Calculated properties

Task: estimate the PBEsol result for BAlSb₂ (R3m).
Answer: lowest optical phonon at the zone centre (negative if imaginary) 55.08 cm⁻¹

Q: What does r2SCAN give for ZrWC2 (P-6m2) (+1.2% biaxial strain in the (0001) plane)?
A: The volume is 12 Å³ per atom.

Task: estimate the MACE-MPA-0+D3(BJ) (machine-learned potential) result for ordered AlAs₀.₂₅P₀.₇₅ (P4̄3m).
Answer: bulk modulus 100 GPa

Q: What does PET-OMat-S (machine-learned potential) give for Ni2GeSi (Pmc21)?
A: The volume is 13 Å³ per atom.